Task: estimate the r2SCAN result for LiNbCoGa [F-43m].
Answer: Li–Ga nearest-neighbor distance 2.55 Å, Li–Nb nearest-neighbor distance 2.55 Å and Nb–Co nearest-neighbor distance 2.55 Å

Q: What does r2SCAN give for Bi2InPt2 [P2_1/m]?
A: The Pt–In nearest-neighbor distance is 2.71 Å and the Pt–Bi nearest-neighbor distance is 2.74 Å.

Task: estimate the r2SCAN+rVV10 result for Br2ClOTa [C2/m].
Answer: Ta–O nearest-neighbor distance 1.91 Å, Ta–Cl nearest-neighbor distance 2.28 Å and Ta–Br nearest-neighbor distance 2.43 Å

Q: What does r2SCAN give for NiPd14V [P4/mmm]?
A: The first-neighbor distance r(Pd–Pd) is 2.69 Å, the V–Pd nearest-neighbor distance is 2.69 Å and the Ni–Pd nearest-neighbor distance is 2.70 Å.

Task: estimate the r2SCAN result for Au2Pd4Sr [I4/mmm].
Answer: first-neighbor distance r(Au–Au) 2.71 Å, first-neighbor distance r(Pd–Pd) 2.73 Å and Sr–Pd nearest-neighbor distance 2.94 Å

Task: estimate the r2SCAN+rVV10 result for BiGaSnSr2 [Pmmn].
Answer: Ga–Sn nearest-neighbor distance 2.69 Å, Ga–Bi nearest-neighbor distance 2.73 Å and Sr–Bi nearest-neighbor distance 3.41 Å

Task: estimate the r2SCAN result for Co3Ge4Sc2 [Cmce].
Answer: Co–Ge nearest-neighbor distance 2.34 Å and Sc–Ge nearest-neighbor distance 2.80 Å

Task: estimate the r2SCAN result for CuLaSc2 [P4/mmm].
Answer: Sc–Cu nearest-neighbor distance 2.81 Å and first-neighbor distance r(La–La) 3.31 Å